Simulation summary

amorphous SiO2 with 4.1 OH per nm², bis(ethylcyclopentadienyl)ruthenium adsorbed on a full inhibitor layer of dichlorodimethylsilane (bound by SiMe2Cl2 + H* → SiC2H6Cl* + HCl; 2.8 per nm²), less one molecule per cell,, 1.45 nm² cell | ωB97M-V//r2SCAN+rVV10 (remark: not checked against measurements; one patch of a glass that a learned potential made; the slab has a lower form) | molecular adsorption energy (negative if bound) -0.99 eV
Ge, Mo substitutional | DD-RSH-CAM (remark: a charge may not be stable; a further charge may be stable; this method missed its lab check) | highest stable charge 0.00 e | lowest stable charge -1 e
surface-bound PH₃ on PtSi (011) in the b < a < c axis setting, Si-terminated | rev-vdW-DF2 (remark: this method missed its lab check) | adsorption energy (negative if bound) -0.77 eV
gas-phase reaction Ir(cod)Cp → IrCp + cod, cod: 1,5-cyclooctadiene | PBE0-D3(BJ) (remark: not checked against measurements) | reaction enthalpy at 298 K 501.3 kJ/mol | reaction entropy at 298 K and 1 bar 215 J/(mol K)
bare Ru(0001), reaction Hf(OtBu)4 → Hf(OtBu)3* + OtBu* (Hf(OtBu)4 = tetrakis(tert-butoxo)hafnium) at a full inhibitor layer of pyridine (bound by pyridine → pyridine*; 2.5 per nm²), less one molecule per cell,, 1.57 nm² cell, gas at 10 Pa | transition-state theory on r2SCAN+rVV10 (remark: not checked against measurements; from a constrained structure, not a true saddle; the product can fall back, so it assumes a further step that takes 1 s; with estimated vibrations) | log10 of the net rate per site in s⁻¹, ignoring competing reactions (150 °C) -5.8 | log10 of the net rate per site in s⁻¹, ignoring competing reactions (250 °C) -8.1 | log10 of the net rate per site in s⁻¹, ignoring competing reactions (350 °C) -9.6
w-Al₀.₇₅Sc₀.₂₅N:Gd with Gd at 8.33% of cation sites, zero external stress, random alloy modelled by one Al₃₂Sc₁₂Gd₄N₄₈ SQS | r2SCAN+rVV10 (remark: this method missed its lab check) | optical permittivity perpendicular to c 5.11 | optical permittivity along c 5.28
gas-phase dissociative electron attachment e⁻ + GeMe2(iPr) → GeMe(iPr) + CH3⁻ | r2SCAN-D4//ωB97X-D3(BJ) (remark: not checked against measurements) | thermochemical threshold energy at 0 K 2.23 eV
CH₃CCH_ads → CH₃CC_ads + H_ads on aluminum-terminated theta-phase CuAl₂(001) | RPBE//rev-vdW-DF2 (remark: not checked against measurements; the surface itself rearranges) | reaction energy (each species adsorbed separately) 0.95 eV